DFT results

When WC-type MoN (space group P-6m2) is calculated with PBEsol (remark: without LO-TO splitting), the ω_max(Γ) is 511 cm⁻¹.